Calculated properties

| formula | system | functional | remark | ligand uptake energy (negative = exothermic) [eV] |
|---|---|---|---|---|
| InF3(01-12) | reaction In* + F* + CH3SH(g) → In(SCH3)* + HF(g) at a top In atom (originally bonded to 6 F), 1.17 nm² cell | ωB97M-V//r2SCAN+rVV10 | not checked against measurements | -0.28 |
| SrF2 (111) surface | reaction Sr(OiPr)* + F* + iPrOH(g) → Sr(OiPr)2* + HF(g) at a top Sr atom (originally bonded to 7 F), 1.29 nm² cell | HSE06-D3(BJ)//r2SCAN+rVV10 | not checked against measurements | 0.55 |
| fivefold site of ScF3(100) | reaction Sc(tfac)2* + F* + Htfac(g) → Sc(tfac)3* + HF(g) (tfac = trifluoroacetylacetonate) at a top Sc atom (originally bonded to 5 F), 1.62 nm² cell | rev-vdW-DF2//r2SCAN+rVV10 | not checked against measurements; a state may be metastable; crowded by its periodic images; includes a rearrangement of the surface | 1.59 |
| CuBr (110) surface | reaction Cu* + NH3(g) → Cu(NH3)* at a top Cu atom (originally bonded to 3 Br), 1.78 nm² cell | HSE06-D3(BJ)//r2SCAN+rVV10 | not checked against measurements; the whole slab distorted, so it may not be the real surface | -0.91 |
| anatase TiO2(101) fluorinated to 10.3 F per nm² | reaction Ti(NMe2)3* + F* + Ga(NMe2)3(g) → Ti(NMe2)4* + GaF(NMe2)2(g) at a top Ti atom (originally bonded to 4 O and 2 F), 1.16 nm² cell | RPBE//r2SCAN+rVV10 | not checked against measurements; a state may be metastable | 2.29 |
| fluorinated (-111)-oriented slab of monoclinic HfO2 with 18.3 × 10¹⁴ fluorine atoms per cm² | reaction HfBr3* + F* + SiBr4(g) → HfBr4* + SiFBr3(g) at a top Hf atom (originally bonded to 6 F; already out on the surface, 6.3 Å from its lattice site), in a rebuilt form of the surface, 1.31 nm² cell | RPBE//r2SCAN+rVV10 | not checked against measurements; a state may be metastable; the surface has many rebuilt forms, and lower ones may exist; the surface is metastable, as it has a lower form | 0.22 |
| MgF2 (110) surface | reaction Mg* + F* + H2O(g) → Mg(OH)* + HF(g) at a top Mg atom (originally bonded to 5 F), 1.58 nm² cell | r2SCAN+rVV10 | not checked against measurements | 0.58 |
| LaF3 (0001) surface | reaction La(SCH3)2* + F* + CH3SH(g) → La(SCH3)3* + HF(g) at a top La atom (originally bonded to 9 F), 1.33 nm² cell | RPBE//r2SCAN+rVV10 | not checked against measurements | 1.25 |
| β-ZrF4(100) with one extra ZrF4 unit | reaction Zr(OiPr)* + F* + iPrOH(g) → Zr(OiPr)2* + HF(g) at the added Zr atom (originally bonded to 6 F), 1.54 nm² cell | r2SCAN+rVV10 | not checked against measurements; a state may be metastable | 0.09 |
| α-AlF3(01-12) at its sixfold-coordinated site | reaction AlCl2* + F* + SiCl4(g) → AlCl3* + SiFCl3(g) at a top Al atom (originally bonded to 6 F), 1.92 nm² cell | ωB97M-V//r2SCAN+rVV10 | not checked against measurements; a state may be metastable | 0.71 |
| LiF (100) surface | reaction Li* + F* + NH3(g) → Li(NH2)* + HF(g) at a top Li atom (originally bonded to 5 F), 1.18 nm² cell | HSE06-D3(BJ)//r2SCAN+rVV10 | not checked against measurements | 2.17 |
| bare (010) surface of β-Ga2O3 | reaction Ga(SCH3)2* + CH3SH(g) → Ga(SCH3)3* + H* (on O) at a top Ga atom (originally bonded to 3 O), 1.37 nm² cell | r2SCAN+rVV10 | not checked against measurements; a state may be metastable; the surface is metastable, as it has a lower form | -1.43 |
| fluorinated rutile SnO2(110), with 9.3 F per nm² | reaction Sn* + TMEDA(g) → Sn(TMEDA)* (TMEDA = tetramethylethylenediamine) at a top Sn atom (originally bonded to 5 O and 1 F), 1.29 nm² cell | HSE06-D3(BJ)//r2SCAN+rVV10 | not checked against measurements; a state may be metastable; its electronic state is in doubt; sensitive to the slab's thickness | 0.12 |
| GaN(0001) with three Cl for every four top Ga atoms | reaction Ga(acac)* + Cl* + Hacac(g) → Ga(acac)2* + HCl(g) at a top Ga atom (originally bonded to 3 N and 2 Cl), 1.05 nm² cell | HSE06-D3(BJ)//r2SCAN+rVV10 | not checked against measurements; a state may be metastable; the polar slab has an unscreened field | 2.89 |
| YF3 (010) surface | reaction Y(HCOO)2* + F* + HCOOH(g) → Y(HCOO)3* + HF(g) at a top Y atom (originally bonded to 8 F), 1.66 nm² cell | rev-vdW-DF2//r2SCAN+rVV10 | not checked against measurements; a state may be metastable | -0.02 |
| (111)-oriented β-PbF2 surface | reaction PbCl* + F* + HCl(g) → PbCl2* + HF(g) at a top Pb atom (originally bonded to 7 F), 1.35 nm² cell | r2SCAN+rVV10 | not checked against measurements; may include a rearrangement of the surface | -0.29 |
| fluorinated α-Al2O3(0001), θ(F) = 10.2 nm⁻² | reaction Al* + PEt3(g) → Al(PEt3)* at a top Al atom (originally bonded to 3 F and 3 O), in a rebuilt form of the surface, 1.37 nm² cell | HSE06-D3(BJ)//r2SCAN+rVV10 | not checked against measurements; the surface has many rebuilt forms, and lower ones may exist | -2.44 |
| CaF2 (111) surface | reaction Ca(NMe2)* + F* + Ga(NMe2)3(g) → Ca(NMe2)2* + GaF(NMe2)2(g) at a top Ca atom (originally bonded to 7 F), 1.52 nm² cell | r2SCAN+rVV10 | not checked against measurements; a state may be metastable | 1.44 |
| β-ZrF4(100) with one added ZrF4 unit | reaction ZrH* + F* + H2(g) → ZrH2* + HF(g) at the added Zr atom (originally bonded to 6 F), 1.54 nm² cell | ωB97M-V//r2SCAN+rVV10 | not checked against measurements | 1.75 |
| HfF4 (-111) surface | reaction Hf* + F* + HNMe2(g) → Hf(NMe2)* + HF(g) at a top Hf atom (originally bonded to 6 F), 1.78 nm² cell | rev-vdW-DF2//r2SCAN+rVV10 | not checked against measurements | 0.73 |
| bare (111) facet of bixbyite-structured In2O3 | reaction In* + iPrOH(g) → In(OiPr)* + H* (on O) at a top In atom (originally bonded to 5 O), 1.78 nm² cell | r2SCAN+rVV10 | not checked against measurements; a state may be metastable | -1.78 |
| F-terminated bixbyite Y2O3(111) (3.1 F nm⁻²) | reaction Y* + F* + CH3OH(g) → Y(OCH3)* + HF(g) at a top Y atom (originally bonded to 3 O and 3 F), 1.94 nm² cell | HSE06-D3(BJ)//r2SCAN+rVV10 | not checked against measurements | 0.47 |
| chlorine-terminated m-HfO2(-111) with a Cl surface density of 9.2 nm⁻² | reaction Hf* + Cl* + CF3COOH(g) → Hf(CF3COO)* + HCl(g) at a top Hf atom (originally bonded to 4 O and 3 Cl), 1.31 nm² cell | ωB97M-V//r2SCAN+rVV10 | not checked against measurements; includes the strain of a crowded layer; may include a rearrangement of the surface | -0.76 |
| MnCl2 (10-14) surface | reaction Mn(NH2)* + Cl* + NH3(g) → Mn(NH2)2* + HCl(g) at a top Mn atom (originally bonded to 5 Cl), 1.58 nm² cell | r2SCAN+rVV10 | not checked against measurements | 1.06 |